First-principles data

## Si vacancy near the relaxed Si0.5Ge0.5(001)/SiO2 interface, 1.8 Å into the Si0.5Ge0.5 from interface 2, at a site bonded to 1 Ge + 1 O + 2 Si
HSE06 results
remark: one site in one model; one charge is only metastable; the defect moves or rebonds away from this site; includes a wider rearrangement of the stack; this method missed its lab check
Fermi level position above the Si0.5Ge0.5 VBM where the stable charge state changes between +2 and +1: -0.31 eV
thermodynamic transition level (+2/+1), energy below the conduction band edge of Si0.5Ge0.5: 1.24 eV
(+2/+1) charge transition level above the VBM of amorphous SiO2: 3.94 eV
(+2/+1) charge transition level below the CBM of amorphous SiO2: 3.53 eV

## Si vacancy close to the interface of a Si0.5Ge0.5 epilayer pseudomorphically strained to Si(001), 4.8 Å into the Si from interface 1, at a site bonded to 4 Si
r2SCAN results
remark: one site in one model; the same calculation in HSE06 missed its lab check
Fermi level position above the Si0.5Ge0.5 VBM where the stable charge state changes between 0 and -1: 0.04 eV
Fermi level position above the Si0.5Ge0.5 VBM where the stable charge state changes between -1 and -2: 0.14 eV